First-principles data

CuBe2GaTe4 (I-42m)
functional: HSE06+D3
volume: 23.7 Å³/atom

NaGe2N3 (Cmc21), H_{i}
functional: the study of a defect (r2SCAN, against HSE06's band edges)
defect's formation energy in mid-gap, under the growth that favours it: 0.63 eV